[r²SCAN] triclinic VSb3(PO4)6 (space group P1, #1), 121Sb Mössbauer spectrum: mean isomer shift δ with respect to InSb = 9.75 mm/s
[r²SCAN+rVV10] tetragonal Ba8Sb5Br (space group I-4, #82), 121Sb Mössbauer spectrum: mean isomer shift δ with respect to InSb = 1.18 mm/s
[r²SCAN] hexagonal Zr5MnSb3 (space group P-62m, #189), 121Sb Mössbauer spectrum: mean isomer shift δ with respect to InSb = 1.94 mm/s
[r²SCAN] Ca2Rh4CuSb3 (space group P-4m2), 121Sb Mössbauer spectrum: mean isomer shift δ with respect to InSb = 1.96 mm/s
[r²SCAN] tetragonal Mn4Fe2Sb3 (space group P-4m2, #115), 121Sb Mössbauer spectrum: mean isomer shift δ with respect to InSb = 1.72 mm/s
[r²SCAN+rVV10] La4Sb2TeS (space group Imma), 121Sb Mössbauer spectrum: mean isomer shift δ with respect to InSb = 1.17 mm/s
[r²SCAN+rVV10] orthorhombic Ba3Sb2O (space group Pbam, #55), 121Sb Mössbauer spectrum: mean isomer shift δ with respect to InSb = 0.72 mm/s
[r²SCAN+rVV10] Sr2CaAl2Sb4 (space group C2/m), 121Sb Mössbauer spectrum: mean isomer shift δ with respect to InSb = 0.84 mm/s